DFT results

compound & system & functional & remark & result \\
\hline
reaction Ru(dmpd)* → Ru(CH3C(CH)CHC(CH2)CH3)* + H* on Ru(10-15) & dmpd: 2,4-dimethylpentadienyl & optB88-vdW//rev-vdW-DF2 & the same calculation in rev-vdW-DF2 missed its lab check & activation barrier from the adsorbed reactant 0.97 eV \\
the reaction Ru(CO)4* → Ru(CO)3* + CO* on Al-terminated RuAl(100) precovered with 3.7 C2H5 per nm² & 1.07 nm² cell & r²SCAN+rVV10//rev-vdW-DF2 & the same calculation in rev-vdW-DF2 missed its lab check on clean surfaces' barriers; it may split as it lands; the layer rearranges into a higher form than its reference, and a lower one may exist & activation barrier from the adsorbed reactant 0.09 eV \\
elementary step CHCC* + * → CH* + C2* on Si-terminated TaSi$_2$(10-12) & - & RPBE//rev-vdW-DF2 & the surface itself rearranges & activation barrier from the adsorbed reactant 1.45 eV \\
the reaction Si(CH3)3* → Si(CH3)2* + CH3* on Ir(111) & - & r²SCAN+rVV10//rev-vdW-DF2 & the same calculation in rev-vdW-DF2 missed its lab check & activation barrier from the adsorbed reactant 0.20 eV \\
the reaction Ru(Me-amd)2* → Ru(CH3NC(CH3)NCH2)(Me-amd)* + H* on Ru/Si-terminated CsCl-type RuSi(110) & Me-amd: N,N'-dimethylacetamidinate & r²SCAN+rVV10//rev-vdW-DF2 & the same calculation in rev-vdW-DF2 missed its lab check; the barrier may be far too high, as the path may not begin at the reactant's lowest pose & activation barrier from the adsorbed reactant 1.46 eV \\
*SiCl$_2$N(C(CH$_3$)(NCH$_3$))(CH$_3$) dissociation to *Me-amd + *SiCl$_2$ on the Si termination of IrSi(011) (unit cell with b < a < c) & Me-amd: N,N'-dimethylacetamidinate & rev-vdW-DF2 & this method missed its lab check & activation barrier from the adsorbed reactant 0.57 eV \\
reaction SiH3SiHSiH3* → SiH3SiH* + SiH3* on Mo/Si-terminated tetragonal MoSi2(110) & - & r²SCAN+rVV10//rev-vdW-DF2 & the same calculation in rev-vdW-DF2 missed its lab check; an adsorbate has partly split & activation barrier from the adsorbed reactant 0.47 eV \\
N$_2$_ads → 2 N_ads on Mo(110) (CN precoverage = 5.3 nm⁻²) & supercell area of 1.12 nm² & r²SCAN+rVV10//rev-vdW-DF2 & the same calculation in rev-vdW-DF2 missed its lab check on clean surfaces' barriers; the layer rearranges into a higher form than its reference, and a lower one may exist & activation barrier from the adsorbed reactant 0.89 eV; reverse activation barrier from the separately adsorbed products 2.92 eV; energy of the transition state less that on the clean surface, both relative to the gas 1.10 eV \\
Al(CH$_3$)$_2$ClF* → Al(CH$_3$)$_2$F* + Cl* on the Al-terminated Al$_3$Ta(110) surface & - & optB88-vdW//rev-vdW-DF2 & the same calculation in rev-vdW-DF2 missed its lab check & activation barrier from the adsorbed reactant 0.67 eV \\
CH$_2$CHCHC* → CHCHCHC* + H* on the Si-terminated CoSi$_2$(111) surface & - & r²SCAN+rVV10//rev-vdW-DF2 & the same calculation in rev-vdW-DF2 missed its lab check & activation barrier from the adsorbed reactant 0.44 eV \\
CH$_3$* dissociation to CH$_2$* + H* on the TiN(100) surface exposing both N and Ti & - & optB88-vdW//rev-vdW-DF2 & the same calculation in rev-vdW-DF2 missed its lab check; a much lower path may exist & activation barrier from the adsorbed reactant 2.18 eV \\
CH$_3$C(CH$_2$)CH$_3$* → CH$_3$C(CH$_2$)CH$_2$* + H* on the Mo/N-terminated β-Mo$_2$N(001) surface & - & optB88-vdW//rev-vdW-DF2 & the same calculation in rev-vdW-DF2 missed its lab check & activation barrier from the adsorbed reactant 0.46 eV; energy of the transition state relative to the gas-phase reactant -0.98 eV \\
decomposition of CH$_2$NH* to CHNH* and H* on the Sc/Si-terminated (010) surface of ScSi indexed with c < a < b & - & rev-vdW-DF2 & this method missed its lab check & activation barrier from the adsorbed reactant 0.73 eV; energy of the transition state relative to the gas-phase reactant -1.02 eV \\
reaction RhO(MeCp)* → Rh(MeCp)* + O* on Rh(211) & - & rev-vdW-DF2 & this method missed its lab check & activation barrier from the adsorbed reactant 0.09 eV \\
the reaction SiH2Br2* → SiHBr2* + H* on Si-terminated NbSi2(10-12) & - & rev-vdW-DF2 & this method missed its lab check; it probably has a faster way to split & activation barrier from the adsorbed reactant 0.01 eV; energy of the transition state relative to the gas-phase reactant -1.05 eV \\
reaction Al(CH3CH(CH2)CH3)(CH2CHCH2)* → Al(CH3CH(CH2)CH3)* + CH2CHCH2* on Al/Ir-terminated IrAl(110) & - & r²SCAN+rVV10//rev-vdW-DF2 & the same calculation in rev-vdW-DF2 missed its lab check & activation barrier from the adsorbed reactant 0.25 eV \\
the reaction SiBrN(CH3)2* → SiN(CH3)2* + Br* on Si-terminated TiSi(210) (axes b < c < a) & - & r²SCAN+rVV10//rev-vdW-DF2 & the same calculation in rev-vdW-DF2 missed its lab check & activation barrier from the adsorbed reactant 0.09 eV \\
reaction Rh(acac)3* → Rh(acac)2* + acac* on Si-terminated MnP-type RhSi(011) (axes b < a < c) precovered with 2.5 N(CH3)2 per nm² & 1.58 nm² cell, acac: acetylacetonate & rev-vdW-DF2 & this method missed its lab check on clean surfaces' barriers; a lower path may have been missed & activation barrier from the adsorbed reactant 1.23 eV \\
SiF$_2$I$_2$* → SiF$_2$I* + I* on the Si-terminated C54-TiSi$_2$(111) surface & - & r²SCAN+rVV10//rev-vdW-DF2 & the same calculation in rev-vdW-DF2 missed its lab check & activation barrier from the adsorbed reactant 0.25 eV; energy of the transition state relative to the gas-phase reactant -0.23 eV \\
reaction AlH(Cp)* → AlH* + (Cp)* on Al-terminated Al3Ti(110) & - & r²SCAN+rVV10//rev-vdW-DF2 & the same calculation in rev-vdW-DF2 missed its lab check; the saddle has no imaginary mode on a rigid slab & activation barrier from the adsorbed reactant 0.65 eV \\
the reaction C2H5* → CH3* + CH2* on Si-terminated NiSi2(111) & - & r²SCAN+rVV10//rev-vdW-DF2 & the same calculation in rev-vdW-DF2 missed its lab check & activation barrier from the adsorbed reactant 2.78 eV \\
CH$_2$CH* dissociation to CH$_2$C* + H* on the RhAl(110) surface exposing both Al and Rh & - & RPBE//rev-vdW-DF2 & - & activation barrier from the adsorbed reactant 0.63 eV \\
the reaction cyclo[CH2CH2CHCHCH]* → CpH* + H* on Si-terminated HfSi(210) (axes b < c < a) & - & optB88-vdW//rev-vdW-DF2 & the same calculation in rev-vdW-DF2 missed its lab check & activation barrier from the adsorbed reactant 0.60 eV \\
the reaction Al(EtCp)* → Al* + (EtCp)* on Al/Co-terminated CoAl(110) & - & rev-vdW-DF2 & this method missed its lab check; DFT didn't follow the whole path & activation barrier from the adsorbed reactant 0.97 eV; energy of the transition state relative to the gas-phase reactant -2.24 eV \\